Computed values

| formula | space group | system | method | remark | lowest optical phonon at the zone centre (negative if imaginary) [cm⁻¹] |
|---|---|---|---|---|---|
| Au2Ni3Sb2 | Cm | - | MACE-MPA-0 (machine-learned potential) | - | 65.12 |
| TlCaF3 | Pm-3m | - | r2SCAN | - | -51.64 |
| Co2PtNi | Pmmm | - | SevenNet-0 (machine-learned potential) | - | 98.68 |
| CoCuAl2 | P4/mmm | - | PBEsol | - | 156.9 |
| α-lithium nitride | - | +1% equibiaxial strain in (0001) | PBEsol | doubtful | -78.95 |
| Ge2STe | Pm | - | PBEsol | - | 58.76 |
| Ca3SrNb2O9 | P-3m1 | - | MACE-MPA-0 (machine-learned potential) | - | -232.5 |
| zinc-blende aluminum phosphide | - | +1.2% equibiaxial strain in (110) | GFN1-xTB (tight binding) | - | 352.2 |
| InSbSTe2 | - | two-dimensional (2D) nanosheet | LDA | - | 13.84 |
| Cd4Hg2S5Te | P3m1 | - | PET-MAD-S 1.6+D3(BJ) (machine-learned potential) | - | 15.23 |
| SnHgSTe | R3m | - | PET-OMAD-S (machine-learned potential) | - | 10.86 |
| TaNbCN | Pmm2 | - | r2SCAN | - | 162.4 |